{"formula": "trigonal VPt4SSe9", "sg": "P3m1, trigonal", "case": "As_Se center (site 8 of 9), 1 in 27", "xc": "r2SCAN+rVV10", "remark": "doubtful: it includes the strain energy of another functional's geometry", "energy of substitution [eV]": 0.41}
{"formula": "orthorhombic strontium magnesium rhodium germanide (Sr2MgRh4Ge3)", "sg": "C222, orthorhombic", "case": "Al_Ge center (4-fold site), 1 in 9", "xc": "r2SCAN meta-GGA", "energy of substitution [eV]": -0.07}
{"formula": "hexagonal indium gallium sulfide (InGaS3)", "sg": "P6_1, hexagonal", "case": "Zn_Ga center, 1 in 6", "xc": "HSE06 hybrid DFT", "remark": "doubtful: it includes the strain energy of another functional's geometry", "energy of substitution [eV]": 1.96}
{"formula": "tetragonal intermetallic CoPdZn6", "sg": "P4/mmm, tetragonal", "case": "Pt_Pd center, 1 in 4", "xc": "DFT (PBEsol)", "remark": "doubtful: it relaxed to a cell whose proportions differ from the given one's by over 8%", "energy of substitution [eV]": -0.04}
{"formula": "rhombohedral In5Al2N3As4", "sg": "R3m, rhombohedral", "case": "Mg_In center (site 5 of 5), 1 in 15", "xc": "PET-MAD-S 1.6 (machine-learned potential)", "energy of substitution [eV]": -0.56}
{"formula": "L10 NbIr", "case": "Ag_Ir center, 1 in 16", "xc": "r2SCAN meta-GGA", "energy of substitution [eV]": 1.65}
{"formula": "hexagonal pentatitanium trisilicide (Ti5Si3)", "sg": "P6_3/mcm, hexagonal", "case": "In_Si center, 1 in 12", "xc": "HSE06 hybrid DFT", "energy of substitution [eV]": 2.45}
{"formula": "tetragonal yttrium ruthenium silicide (YRuSi)", "sg": "P4/nmm, tetragonal", "case": "Ti_Ru center, 1 in 8", "xc": "r2SCAN meta-GGA", "energy of substitution [eV]": 1.29}
{"formula": "HfZr2TiSe8", "sg": "P3m1", "case": "Cl substituting for Se (site 7 of 8), 1 in 32", "xc": "DFT-LDA", "remark": "doubtful: it includes the strain energy of another functional's geometry", "energy of substitution [eV]": -0.88}
{"formula": "rhombohedral cadmium metastannate", "case": "Ir_Cd center, 1 in 8", "xc": "PET-OMat-S+D3(BJ) (machine-learned potential)", "energy of substitution [eV]": 3.51}
{"formula": "rhombohedral Sc2SbTe", "sg": "R-3m, rhombohedral", "case": "Zr_Sc center, 1 in 14", "xc": "HSE06 hybrid DFT", "energy of substitution [eV]": 1.11}
{"formula": "Ca5Ag2Cd", "sg": "Fmmm", "case": "Hg substituting for Ag, 1 in 8", "xc": "optB88-vdW", "remark": "doubtful: it includes the strain energy of another functional's geometry", "energy of substitution [eV]": -0.54}
{"formula": "orthorhombic intermetallic Ba2ZnBi2", "sg": "Cmc2_1, orthorhombic", "case": "Se_Bi center (8-fold site), 1 in 12", "xc": "r2SCAN+D3(BJ)", "remark": "doubtful", "energy of substitution [eV]": -1.74}
{"formula": "monoclinic scandium copper telluride (Sc4CuTe)", "sg": "P2_1/m, monoclinic", "case": "Se_Te center, 1 in 4", "xc": "r2SCAN meta-GGA", "energy of substitution [eV]": -0.59}
{"formula": "cubic Cu3SbS4", "sg": "P-43m, cubic", "case": "Pt_Cu center, 1 in 12", "xc": "vdW-DF2", "remark": "doubtful: it includes the strain energy of another functional's geometry", "energy of substitution [eV]": 1.12}
{"formula": "orthorhombic ordered Sn0.125Si0.375Ge0.5", "sg": "Fmm2, orthorhombic", "case": "In_Sn center, 1 in 4", "xc": "MS1", "remark": "doubtful: it includes the strain energy of another functional's geometry", "energy of substitution [eV]": 0.66}